First-principles data

## CdIn₂S₄ (cadmium indium sulfide) (I-4), (100)-oriented surface
r²SCAN+rVV10 results
depth of the valence band maximum below the vacuum level in semilocal DFT: 7.29 eV
semi-local DFT electron affinity (EA): 5.29 eV

## MgGa2Se4 (I-42m), (101) surface
r²SCAN+rVV10 results
depth of the valence band maximum below the vacuum level in semilocal DFT: 6.43 eV
semi-local DFT electron affinity (EA): 4.66 eV

## Sn₂GeS₆ (P-31m), (0001)-oriented surface, against: Si
r²SCAN+rVV10 results
depth of the valence band maximum below the vacuum level in semilocal DFT: 6.93 eV
semi-local DFT electron affinity (EA): 5.41 eV

## AgZnF₅ (silver zinc fluoride) (P-1), (110)-oriented surface
r²SCAN+rVV10 results
depth of the valence band maximum below the vacuum level in semilocal DFT: 8.64 eV
semi-local DFT electron affinity (EA): 7.81 eV

## BeGaPTe (P3m1), (11-20)-oriented surface
r²SCAN+rVV10 results
depth of the valence band maximum below the vacuum level in semilocal DFT: 5.23 eV
semi-local DFT electron affinity (EA): 3.74 eV

## B₂SeS (C2/m), (100)-oriented surface
r²SCAN+rVV10 results
depth of the valence band maximum below the vacuum level in semilocal DFT: 5.14 eV
semi-local DFT electron affinity (EA): 3.05 eV

## rhombohedral yttrium oxyfluoride (R-3m), (0001)-oriented surface
r²SCAN+rVV10 results
depth of the valence band maximum below the vacuum level in semilocal DFT: 6.82 eV
semi-local DFT electron affinity (EA): 1.35 eV

## LaOI (lanthanum oxyiodide) (P4/nmm), (100)-oriented surface, atoms: as cut
r²SCAN+rVV10 results
depth of the valence band maximum below the vacuum level in semilocal DFT: 4.92 eV
semi-local DFT electron affinity (EA): 1.32 eV